Computed values

1. HfNi$_4$Al$_3$ (space group P4/mmm), substitutional Cd impurity at the Al site (site 3 of 3), 1 in 12: GGA-PBEsol substitution energy 1.39 eV
2. CuZnAs (space group F$\bar{4}$3m): GGA-PBEsol density of states within about 0.4 eV of the Fermi level 0.241 states/eV per atom
3. Sr$_2$CaAg$_3$ (space group P$\bar{3}$m1), (10$\bar{1}$0) slab, 13.9 Å film: r²SCAN work function 2.72 eV
4. Cu$_8$Li$_3$Zn$_3$ (space group C2/m): PET-MAD-S 1.6 (machine-learned potential) bulk modulus 96 GPa
5. Mg$_2$SeI$_2$, neutral Se vacancy defect in a sheet, 35-atom cell: MS2 ionization potential 4.86 eV
6. Pd6Au2Ag (space group C2/m), (001) surface, 7.9 Å film: GGA-PBEsol surface energy 1.98 J/m2
7. RhPdCuIn (space group F$\bar{4}$3m): r2SCAN+D3(BJ)-ATM density of states within about 0.4 eV of the Fermi level 0.307 states/eV per atom
8. K2PdTe2 (space group Immm), (100) surface, 12.0 Å film: HISS (remark: doubtful: it includes the strain energy of another functional's geometry) surface energy 0.60 J/m2
9. RhSn (space group P-3m1): GGA-PBEsol density of states within about 0.4 eV of the Fermi level 0.418 states/eV per atom
10. ZnInSn (space group F$\bar{4}$3m), (1 1 0) slab, 13.9 Å film: r²SCAN mean distance to the nearest neighbour 2.839 Å, distance between the film's outermost nuclei 11.97 Å, shortest distance between two atoms 2.791 Å
11. VZn$_3$Ga$_3$ (space group R$\bar{3}$m), substitutional Ni impurity at the Zn site, 1 in 12: GGA-PBEsol density of states within about 0.4 eV of the Fermi level 0.279 states/eV per atom
12. TiPd (space group P4/mmm), substitutional Cu impurity at the Pd site, 1 in 16: GGA-PBEsol density of states within about 0.4 eV of the Fermi level 1.129 states/eV per atom
13. Zr$_3$TaSe$_7$Te (space group Cm), freestanding sheet, 2 layers: LDA (remark: doubtful) work function 5.24 eV
14. α-TiAu, substitutional Zr impurity at the Au site, 12.5% Zr: HSEsol density of states within about 0.4 eV of the Fermi level 0.512 states/eV per atom
15. NiAlO$_4$ (space group Pmmm): r²SCAN density 4.651 g/cm³, mean distance to the nearest neighbour 1.848 Å, lattice constant a 2.858 Å, lattice constant b 6.112 Å, lattice constant c 6.118 Å, mean distance from Ni to its 6 nearest neighbours 1.853 Å
16. AgCd$_2$GaS$_2$Se$_2$ (space group Cm), substitutional Cl impurity at the Se site (next to 3 Cd and 1 Ga), 1 in 8: HSE computed widest gap near the Fermi level 0.738 eV, computed gap between filled and empty levels 0.000 eV
17. CaZn$_2$Bi$_2$ (space group P$\bar{3}$m1), (10$\bar{1}$1) slab, 10.4 Å film: LDA ionization potential 4.10 eV
18. La$_2$AgAu (space group Pmn2$_1$): r²SCAN formation energy -0.60 eV/atom
19. KPbF$_2$Br (space group Cmcm): HSE formation energy -2.23 eV/atom
20. BiSeBr (space group P3m1), freestanding sheet, 1 layer: r2SCAN+D3(BJ) electron effective mass 0.23 m_e
21. HfTiNi$_2$ (space group P2$_1$/m), (1 0 0) slab, 4.7 Å film: SevenNet-l3i5 (machine-learned potential) surface energy 1.36 J/m2
22. Fr$_2$MoOCl$_5$ (space group I4mm), (1 0 0) slab, 7.3 Å film: BEEF-vdW largest spin moment on one atom 0.830 μB
23. InAl2N2As (space group Cm), P substituting for N (site 1 of 4), 1 in 12: PET-OMAD-S (machine-learned potential) substitution energy 0.76 eV
24. Hf$_2$Zr$_3$N$_4$ (space group P$\bar{3}$m1), (10$\bar{1}$0) slab, 11.1 Å film: r²SCAN mean distance to the nearest neighbour 2.187 Å, distance between the film's outermost nuclei 9.876 Å, shortest distance between two atoms 2.021 Å